RuCo2Cu2Al5 (space group Amm2) by optB88-vdW (remark: doubtful: it includes the strain energy of another functional's geometry) => formation energy per atom -0.5 eV/atom
orthorhombic Ru2AgCu3 intermetallic (space group Amm2) by MS1 (remark: doubtful: it includes the strain energy of another functional's geometry) => formation energy per atom 0.5 eV/atom
In2Ga2S3Se (space group Cm) by r2SCAN+D3(BJ) => formation energy per atom -0.7 eV/atom
Ti3Co2Cu (space group P4/mmm) by SOGGA (remark: doubtful: it includes the strain energy of another functional's geometry) => formation energy per atom -0.3 eV/atom
Ga3AlN2As2 (space group Cm) by DFT (LDA) (remark: doubtful: it includes the strain energy of another functional's geometry) => formation energy per atom -0.3 eV/atom
orthorhombic Hf2B3C (space group Imm2) by mBEEF (remark: doubtful: it includes the strain energy of another functional's geometry) => formation energy per atom -0.6 eV/atom
Pd2S3 (space group Pmmn) by vdW-DF-cx => formation energy per atom -0.4 eV/atom
monoclinic indium selenide In3Se4 (space group C2/m) by DFT-r2SCAN => formation energy per atom -0.6 eV/atom
orthorhombic hafnium vanadium tin oxide HfVSn2O8 (space group Immm) by r2SCAN+rVV10 => formation energy per atom -2.6 eV/atom
tetragonal BaCa2Mg intermetallic (space group P4/mmm) by DFT-r2SCAN => formation energy per atom 0.0 eV/atom
Li2SiTeSe2 (space group Cmc21) by DFT-PBEsol => formation energy per atom -0.7 eV/atom
orthorhombic Mg4La2PtCu intermetallic (space group Amm2) by r2SCAN+SOC => formation energy per atom -0.5 eV/atom
tetragonal ordered Cs0.2Rb0.8Br (space group I4/mmm) by PET-OMat-S (machine-learned potential) => formation energy per atom -1.9 eV/atom
Y2Pt6Si (space group R-3m) by AM05 (remark: doubtful: it includes the strain energy of another functional's geometry) => formation energy per atom -1.1 eV/atom
hexagonal tungsten molybdenum nitride W2MoN3 (space group P-6m2) by PET-MAD-S 1.6 (machine-learned potential) => formation energy per atom -0.3 eV/atom
K6Na6Bi3Sb (space group Cm) by SG4 (remark: doubtful: it includes the strain energy of another functional's geometry) => formation energy per atom -0.3 eV/atom
Ti2RhNiSb2 (space group R3m) by DFT (LDA) (remark: doubtful: it includes the strain energy of another functional's geometry) => formation energy per atom -0.6 eV/atom
Co2NiSi3 (space group P-3m1) by DFT-HSE06 (remark: doubtful: it includes the strain energy of another functional's geometry) => formation energy per atom -0.2 eV/atom
monoclinic cesium rhodium oxide Cs4RhO4 (space group C2/m) by vdW-DF-cx => formation energy per atom -1.5 eV/atom
orthorhombic HfZr3Ni4Au2 intermetallic (space group Amm2) by DFT-PBEsol => formation energy per atom -0.6 eV/atom
orthorhombic cesium silver fluoride Cs3AgF4 (space group Immm) by SevenNet-0 (machine-learned potential) => formation energy per atom -2.2 eV/atom
Ba3Ta2O7 (space group I4/mmm) by optB86b-vdW (remark: doubtful: it includes the strain energy of another functional's geometry) => formation energy per atom -3.1 eV/atom
tetragonal ordered ZnSe0.5Te0.5 (space group I-42d) by DFT-PBEsol => formation energy per atom -0.5 eV/atom
rutile tin dioxide (space group P4_2/mnm) by WC (remark: doubtful: it includes the strain energy of another functional's geometry) => formation energy per atom -1.7 eV/atom [measured: formation enthalpy -138.8 kcal/mol (rutile)]